Simulation summary

Hf$_{2}$Pd$_{2}$Au [Cmcm] by r²SCAN => Hf 5d orbital occupancy per atom 2.9, Hf 5d-band center vs. E$_{F}$ (occupied states) -2.85 eV, Pd 4d orbital occupancy per atom 9.2, Pd 4d-band center vs. E$_{F}$ (occupied states) -3.72 eV, Au 5d orbital occupancy per atom 9.5, Au 5d-band center vs. E$_{F}$ (occupied states) -5.43 eV
Cs2B4O5(OH)4·H2O [P-1] by r²SCAN => Cs 5p orbital occupancy per atom 6.0, centre of gravity of the occupied Cs 5p states with respect to the top of the valence band -5.92 eV, H 1s orbital occupancy per atom 0.4, centre of gravity of the occupied H 1s states with respect to the top of the valence band -6.27 eV, B 2p orbital occupancy per atom 1.1, centre of gravity of the occupied B 2p states with respect to the top of the valence band -4.75 eV
Fe3Ge2O8 [P21/c] by r2SCAN+U => O 2p orbital occupancy per atom 5.1, centre of gravity of the occupied O 2p states with respect to the top of the valence band -4.30 eV
La$_{2}$Ag$_{3}$AuSn$_{4}$ [P$\bar{4}$m2] by r²SCAN => Au 5d orbital occupancy per atom 9.6, Au 5d-band center vs. E$_{F}$ (occupied states) -4.88 eV, Sn 5s orbital occupancy per atom 1.5, Sn 5s-band center vs. E$_{F}$ (occupied states) -7.56 eV, Sn 5p orbital occupancy per atom 3.0, Sn 5p-band center vs. E$_{F}$ (occupied states) -2.87 eV
Sc$_{4}$Ga$_{3}$Sn [Pmm2] by r²SCAN => Sn 5s orbital occupancy per atom 1.3, Sn 5s-band center vs. E$_{F}$ (occupied states) -7.86 eV, Sn 5p orbital occupancy per atom 3.1, Sn 5p-band center vs. E$_{F}$ (occupied states) -2.73 eV
MnZnGa [Cmcm] by r²SCAN => Ga 4p orbital occupancy per atom 2.9, Ga 4p-band center vs. E$_{F}$ (occupied states) -4.03 eV
La4OS4Cl2 [Cmc21] by r²SCAN => La 5d orbital occupancy per atom 1.5, centre of gravity of the occupied La 5d states with respect to the top of the valence band -2.72 eV, La 4f orbital occupancy per atom 0.2, centre of gravity of the occupied La 4f states with respect to the top of the valence band -1.53 eV, O 2p orbital occupancy per atom 4.7, centre of gravity of the occupied O 2p states with respect to the top of the valence band -2.97 eV
La$_{6}$Bi$_{2}$SbSe$_{3}$ [C2/m] by r2SCAN+rVV10 => La 5d orbital occupancy per atom 2.0, La 4f orbital occupancy per atom 0.2, La 4f-band center vs. E$_{F}$ (occupied states) -2.00 eV, Bi 6s orbital occupancy per atom 1.5, Bi 6s-band center vs. E$_{F}$ (occupied states) -10.78 eV, Bi 6p orbital occupancy per atom 3.6
Sc3NiIr2Sn3 [P-62m] by r²SCAN => Sn 5s orbital occupancy per atom 1.4, Sn 5s-band center vs. E$_{F}$ (occupied states) -8.15 eV, Sn 5p orbital occupancy per atom 3.0, Sn 5p-band center vs. E$_{F}$ (occupied states) -3.45 eV
K$_{2}$Na$_{3}$TlBr$_{6}$ [C2/m] by r2SCAN+rVV10 => K 3p orbital occupancy per atom 6.0, centre of gravity of the occupied K 3p states with respect to the top of the valence band -12.41 eV, Tl 6s orbital occupancy per atom 1.9, centre of gravity of the occupied Tl 6s states with respect to the top of the valence band -3.47 eV, Tl 6p orbital occupancy per atom 0.9, Br 4p orbital occupancy per atom 5.7
ScRuAs [Ima2] by r²SCAN => Sc 3d orbital occupancy per atom 1.9, Sc 3d-band center vs. E$_{F}$ (occupied states) -2.72 eV, Ru 4d orbital occupancy per atom 7.4, Ru 4d-band center vs. E$_{F}$ (occupied states) -2.47 eV, As 4s orbital occupancy per atom 1.5, As 4s-band center vs. E$_{F}$ (occupied states) -12.28 eV
Sr$_{5}$Cd$_{4}$In [P4/mmm] by r²SCAN => Cd 4d orbital occupancy per atom 10, Cd 4d-band center vs. E$_{F}$ (occupied states) -8.94 eV, In 5s orbital occupancy per atom 1.7, In 5s-band center vs. E$_{F}$ (occupied states) -5.07 eV, In 5p orbital occupancy per atom 2.9, In 5p-band center vs. E$_{F}$ (occupied states) -1.11 eV
K3Ce2AcS6 [C2/m] by r2SCAN+rVV10 => Ac 5f orbital occupancy per atom 0.4, centre of gravity of the occupied Ac 5f states with respect to the top of the valence band -2.72 eV, S 3p orbital occupancy per atom 4.8, centre of gravity of the occupied S 3p states with respect to the top of the valence band -2.93 eV
SrCo(PO4)2 [C2/m] by r2SCAN+U => Co 3d orbital occupancy per atom 6.9, centre of gravity of the occupied Co 3d states with respect to the top of the valence band -3.63 eV, P 3p orbital occupancy per atom 1.0, centre of gravity of the occupied P 3p states with respect to the top of the valence band -5.07 eV, O 2p orbital occupancy per atom 5.0, centre of gravity of the occupied O 2p states with respect to the top of the valence band -2.95 eV
KAgZnCl4 [P21/m] by r2SCAN+rVV10 => K 3p orbital occupancy per atom 6.0, centre of gravity of the occupied K 3p states with respect to the top of the valence band -12.19 eV, Ag 4d orbital occupancy per atom 9.9, centre of gravity of the occupied Ag 4d states with respect to the top of the valence band -1.36 eV, Zn 3d orbital occupancy per atom 10, centre of gravity of the occupied Zn 3d states with respect to the top of the valence band -5.64 eV
CaMoO$_{3}$ [P2$_{1}$/c] by r2SCAN+U => Mo 4d orbital occupancy per atom 3.8, centre of gravity of the occupied Mo 4d states with respect to the top of the valence band -4.07 eV, O 2p orbital occupancy per atom 5.1, centre of gravity of the occupied O 2p states with respect to the top of the valence band -4.00 eV
3R-niobium(IV) selenide [R3m] by r2SCAN+rVV10 => Nb 4d orbital occupancy per atom 4.1, Se 4p orbital occupancy per atom 4.3, Se 4p-band center vs. E$_{F}$ (occupied states) -3.04 eV
Cs$_{3}$Cr$_{2}$Se$_{4}$ [C2/c] by r2SCAN+rVV10 => Cs 5p orbital occupancy per atom 6.0, Cs 5p-band center vs. E$_{F}$ (occupied states) -9.42 eV, Cr 3d orbital occupancy per atom 4.8, Cr 3d-band center vs. E$_{F}$ (occupied states) -2.26 eV, Se 4p orbital occupancy per atom 5.0, Se 4p-band center vs. E$_{F}$ (occupied states) -2.94 eV
AgTiTe$_{3}$ [P2$_{1}$/m] by r2SCAN+rVV10 => Te 5p orbital occupancy per atom 4.4, Te 5p-band center vs. E$_{F}$ (occupied states) -2.59 eV
TaNb$_{2}$In [P4/mmm] by r²SCAN => In 5p orbital occupancy per atom 2.4, In 5p-band center vs. E$_{F}$ (occupied states) -2.70 eV
Ni$_{5}$AuZn$_{4}$ [P4/mmm] by r²SCAN => Ni 3d orbital occupancy per atom 9.1, Ni 3d-band center vs. E$_{F}$ (occupied states) -1.69 eV, Au 5d orbital occupancy per atom 9.7, Au 5d-band center vs. E$_{F}$ (occupied states) -4.72 eV, Zn 3d orbital occupancy per atom 10, Zn 3d-band center vs. E$_{F}$ (occupied states) -7.43 eV
Sr$_{2}$MgZn$_{2}$ [C2/c] by r²SCAN => Zn 3d orbital occupancy per atom 10, Zn 3d-band center vs. E$_{F}$ (occupied states) -7.27 eV
RaZnAm$_{2}$S$_{5}$ [I4/mcm] by r²SCAN => Zn 3d orbital occupancy per atom 10, Zn 3d-band center vs. E$_{F}$ (occupied states) -6.81 eV, Am 6d orbital occupancy per atom 2.0, Am 5f orbital occupancy per atom 6.4, Am 5f-band center vs. E$_{F}$ (occupied states) -0.81 eV, S 3p orbital occupancy per atom 4.8
CaNpVO$_{6}$ [P2$_{1}$/c] by r2SCAN+U => O 2p orbital occupancy per atom 4.7, centre of gravity of the occupied O 2p states with respect to the top of the valence band -3.11 eV
KTl2NiBr6 [P21/c] by r2SCAN+U+rVV10 => K 3p orbital occupancy per atom 6.0, K 3p-band center vs. E$_{F}$ (occupied states) -12.57 eV, Tl 6s orbital occupancy per atom 1.8, Tl 6s-band center vs. E$_{F}$ (occupied states) -3.88 eV, Tl 6p orbital occupancy per atom 1.0, Ni 3d orbital occupancy per atom 8.3
Yb$_{4}$Ge$_{3}$Si [Pmm2] by r²SCAN => Yb 5d orbital occupancy per atom 1.8, Yb 5d-band center vs. E$_{F}$ (occupied states) -3.28 eV, Yb 4f orbital occupancy per atom 13.7, Yb 4f-band center vs. E$_{F}$ (occupied states) -0.32 eV, Ge 4s orbital occupancy per atom 1.2, Ge 4s-band center vs. E$_{F}$ (occupied states) -8.75 eV
Cs2Mg3NpF12 [R-3m] by r2SCAN+U => F 2p orbital occupancy per atom 5.7, centre of gravity of the occupied F 2p states with respect to the top of the valence band -2.84 eV
Y3AgCd3Ga2 [P-62m] by r²SCAN => Ga 4s orbital occupancy per atom 1.3, Ga 4s-band center vs. E$_{F}$ (occupied states) -6.19 eV, Ga 4p orbital occupancy per atom 2.9, Ga 4p-band center vs. E$_{F}$ (occupied states) -1.76 eV
Ba2FeTiO6 [P3m1] by r2SCAN+U => O 2p orbital occupancy per atom 5.1, O 2p-band center vs. E$_{F}$ (occupied states) -2.64 eV
CaPd$_{3}$B [Cmcm] by r²SCAN => Pd 4d orbital occupancy per atom 9.3, Pd 4d-band center vs. E$_{F}$ (occupied states) -3.50 eV, B 2p orbital occupancy per atom 2.6, B 2p-band center vs. E$_{F}$ (occupied states) -4.27 eV
MgCd2F6 [P42/mnm] by r²SCAN => Cd 4d orbital occupancy per atom 10, centre of gravity of the occupied Cd 4d states with respect to the top of the valence band -4.64 eV, F 2p orbital occupancy per atom 5.8, centre of gravity of the occupied F 2p states with respect to the top of the valence band -1.74 eV
Eu$_{2}$BiFeO$_{7}$ [Imma] by r2SCAN+U => Eu 5d orbital occupancy per atom 1.0, Eu 5d-band center vs. E$_{F}$ (occupied states) -3.66 eV, Eu 4f orbital occupancy per atom 6.3, Eu 4f-band center vs. E$_{F}$ (occupied states) -1.30 eV, Bi 6s orbital occupancy per atom 1.0, Bi 6s-band center vs. E$_{F}$ (occupied states) -10.03 eV